DFT results

ScAl2GaO6 (R3) was studied in PBE (remark: doubtful: it includes the strain energy of another functional's geometry), where its mixing enthalpy with respect to R3 Sc₃GaO₆ and R3 Al₃GaO₆ equals 20.61 meV per atom.